Simulation summary

Calculations on the bimolecular gas-phase insertion step SiF$_{2}$ + GeCl$_{4}$ → GeCl$_{3}$SiClF$_{2}$ with transition-state theory with Eckart tunneling on CCSD(T)//ωB97X-D3(BJ) (remark: the same calculation in ωB97M-V missed its lab check on rates; may be far slower at low pressure; its basis overbinds saddles with such heavy atoms, so the barrier is probably too low) yield a log10 of the rate constant in cm³ molecule⁻¹ s⁻¹ (100 °C, high-pressure limit) of -22.9, a log10 of the rate constant in cm³ molecule⁻¹ s⁻¹ (200 °C, high-pressure limit) of -21.0, a log10 of the rate constant in cm³ molecule⁻¹ s⁻¹ (300 °C, high-pressure limit) of -19.8 and a log10 of the rate constant in cm³ molecule⁻¹ s⁻¹ (400 °C, high-pressure limit) of -18.9.
Calculations on the gas-phase ligand exchange MoO2Cl2 + Al(N(CH3)2)3 → MoO2(N(CH3)2)Cl + Al(N(CH3)2)2Cl with transition-state theory with Eckart tunneling on r2SCAN-D4//ωB97X-D3(BJ) (remark: not checked against measurements; overstated, as the saddle lies below the reactants; the pair may be trapped as a complex) yield a log10 of the rate constant in cm³ molecule⁻¹ s⁻¹ (100 °C, high-pressure limit) of -10.0, a log10 of the rate constant in cm³ molecule⁻¹ s⁻¹ (200 °C, high-pressure limit) of -11.3, a log10 of the rate constant in cm³ molecule⁻¹ s⁻¹ (300 °C, high-pressure limit) of -12.1 and a log10 of the rate constant in cm³ molecule⁻¹ s⁻¹ (400 °C, high-pressure limit) of -12.7.